Simulation summary

r²SCAN gives Ir substituting for W (Ir_{W}) in scheelite-type SrWO4 (1 out of 4) a net spin moment of the cell of 1 μB and a largest spin moment on one atom of 0.447 μB.